DFT results

crystal & space group & case & method & ΔHf (EF = E_VBM + Eg/2) [eV] \\
\hline
monoclinic Ba2LaAg5S6 & C2/m, no. 12 & barium-on-silver antisite defect (Ba_Ag), Wyckoff position 4i (0.36, 0, 0.04), at the chemical potential limit that most favours the defect & r2SCAN with HSE06 band edges & 1.04 \\